Calculations on RbMgScCl6 (space group P-31c) with r²SCAN+rVV10 yield a highest phonon frequency ω_max of 391 cm⁻¹, a highest LO phonon frequency at Γ of 391 cm⁻¹, an arithmetic mean of the phonon frequencies of 168 cm⁻¹, a Debye temp. (from avg. phonon frequency) of 323 K, a largest phonon band gap of 20 cm⁻¹ and a zero-point vibrational energy of 31.3 meV/atom.

Calculations on Li2CN2 (space group I4/mmm) with r²SCAN yield a static dielectric constant κ of 5.

With r²SCAN+U, we obtain for InMoO4 (space group C2/c) an rms atomic displacement of indium per Cartesian direction at 0 K of 0.035 Å, an rms atomic displacement of molybdenum per Cartesian direction at 0 K of 0.032 Å and an rms atomic displacement of oxygen per Cartesian direction at 0 K of 0.056 Å.

Calculations on inverse spinel NiFe2O4 (space group Imma) (at 600 K) with r²SCAN+U yield a phononic part of the thermal conductivity for heat flow along the crystallographic a axis of 13 W m-1 K-1, a b-axis lattice thermal conductivity of 13 W m-1 K-1 and a κ_lat (c axis) of 12 W m-1 K-1.

Calculations on K3Nb3Si2O13 (space group P-62c) with HSE yield an electronic dielectric constant of 3.87, an optical index n of 1.97, a Δn of 0.171, an electronic zero-frequency reflectivity R(0) of 0.106 and an electronic polarizability α_e of 32.9 Å³ per formula unit.

Calculations on CdZn3Se4 (space group Amm2) with r²SCAN+rVV10 and r²SCAN yield a largest thickness-shear coupling k² of 0.4 %, a maximum effective transverse piezoelectric stress constant of a clamped thin film of 0.11 C/m² and a maximum energy harvesting figure of merit of 0.1 GPa.

Calculations on NH4BeF3 (space group P21/c) with r²SCAN and r²SCAN+rVV10 (remark: has imaginary modes) yield an electronic dielectric constant of 1.88, an ε_ion of 3.28, an optical index n of 1.37, a Δn of 0.012, an electronic zero-frequency reflectivity R(0) of 0.024 and an electronic polarizability α_e of 4.27 Å³ per formula unit. Measurements on NH4BeF3 (phase not stated) find a refractive index of 1.34 (at 589 nm).

With r²SCAN+rVV10, we obtain for RbGdTe4 (space group P4/nbm) a distance between nearest tellurium atoms of 2.80 Å, a NN Gd–Te separation of 3.22 Å and a NN Rb–Te separation of 3.74 Å.

With r²SCAN+U, we obtain for BaW2O6 (space group C2/m) (at 300 K) a third-order anharmonic force in classically sampled thermal configurations as a percent of the harmonic force of 16, a four-phonon share of heat-carrying phonon scattering in per cent of 8 and a percentage of lattice thermal conductivity from wave-like tunnelling of 6.

With r²SCAN, we obtain for LaBiO3 (space group R-3) a frequency of the strongest IR mode of 200 cm⁻¹, an absolute infrared intensity of the most intense band of 1941 km/mol, a summed IR intensity ΣI_IR of 5225 km/mol and a highest LO frequency of the IR-active modes of 604 cm⁻¹.

With r²SCAN, we obtain for Cu3AsSe3S (space group Cm) (at 300 K) a frequency at 50% cumulative lattice thermal conductivity for 100 nm grains of 44 cm⁻¹ and a frequency at 90% cumulative lattice thermal conductivity for 100 nm grains of 94 cm⁻¹.

With r²SCAN + SOC, we obtain for electrons as charge carriers in Al4C2SeS (space group I-4) an absolute Seebeck coefficient S(T = 900 K) at doping level N = 1e+18 cm⁻³ of -521 μV/K, an absolute Seebeck coefficient S(T = 900 K) at doping level N = 1e+19 cm⁻³ of -327 μV/K and an absolute Seebeck coefficient S(T = 900 K) at doping level N = 1e+20 cm⁻³ of -160 μV/K.

Calculations on ZrTiAs (space group I4/mmm) with r²SCAN yield a room-temperature resistivity of 20 micro-ohm cm.

Calculations on alpha-PbO2-type SnO2 (space group Pbcn) with r²SCAN yield a NN Sn–O separation of 2.04 Å.

Calculations on CoSc2TiO6 (space group R3) (at 600 K) with r²SCAN+U yield a frequency at 50% cumulative lattice thermal conductivity for 100 nm grains of 96 cm⁻¹ and a frequency at 90% cumulative lattice thermal conductivity for 100 nm grains of 230 cm⁻¹.

Calculations on Sr4BiO6 (space group R-3c) with r²SCAN yield a Sr-projected mean phonon frequency of 130 cm⁻¹, a Bi-projected mean phonon frequency of 135 cm⁻¹ and an O-projected mean phonon frequency of 283 cm⁻¹.

Calculations on Ge3TeSe2 (space group P3m1) (at 600 K) with r²SCAN+rVV10 yield a frequency at 50% cumulative lattice thermal conductivity for 100 nm grains of 58 cm⁻¹ and a frequency at 90% cumulative lattice thermal conductivity for 100 nm grains of 126 cm⁻¹.

With r²SCAN, we obtain for MgCuP (space group Pnma) a s11(0 K) of 5.77 1/TPa, a s22(0 K) of 6.38 1/TPa, a s33(0 K) of 7.10 1/TPa, a s12(0 K) of -0.66 1/TPa, a s13(0 K) of -1.51 1/TPa and a s23(0 K) of -2.35 1/TPa.

Calculations on CsDyZnSe3 (space group Cmcm) (at 300 K) with r²SCAN+rVV10 yield a phononic part of the thermal conductivity for heat flow along the crystallographic a axis of 2.6 W m-1 K-1, a b-axis lattice thermal conductivity of 0.69 W m-1 K-1 and a κ_lat (c axis) of 1.4 W m-1 K-1.

Calculations on NaFeGe2O6 (space group C2/c) (at 600 K) with r²SCAN+U yield a wavenumber below which vibrational modes carry 50% of the heat current of 68 cm⁻¹ and a wavenumber below which vibrational modes carry 90% of the heat current of 295 cm⁻¹.

Calculations on Y4Ti3GeO14 (space group R-3m) with r²SCAN yield an rms atomic displacement of yttrium per Cartesian direction at 298 K of 0.095 Å, an rms atomic displacement of titanium per Cartesian direction at 298 K of 0.077 Å, an rms atomic displacement of germanium per Cartesian direction at 298 K of 0.055 Å and an rms atomic displacement of oxygen per Cartesian direction at 298 K of 0.073 Å.

Calculations on SrMgP3O2N5 (space group P21/c) with r²SCAN yield a Sr-projected mean phonon frequency of 116 cm⁻¹, a Mg-projected mean phonon frequency of 314 cm⁻¹, a P-projected mean phonon frequency of 600 cm⁻¹, an O-projected mean phonon frequency of 497 cm⁻¹ and a N-projected mean phonon frequency of 656 cm⁻¹.

With r²SCAN, we obtain for cryolite-type Na3GaF6 an average on-site force constant of Na of 59 N/m, an average on-site force constant of Ga of 391 N/m and an average on-site force constant of F of 116 N/m.

Calculations on Cs4Mg3H10 (space group Cmce) (at 300 K) with r²SCAN yield a phonon thermal conductivity of 1.9 W m-1 K-1, an isotopically pure lattice thermal conductivity of 2.0 W m-1 K-1, a lattice thermal conductivity κ_L for 100 nm grains of 1.3 W m-1 K-1, a thermal diffusivity due to phonons of 1.4 mm²/s, a heat capacity at constant volume (C_v) of 1.34 MJ/(m³ K) and a heat-capacity-weighted anharmonic phonon linewidth as a percentage of frequency of 3.5.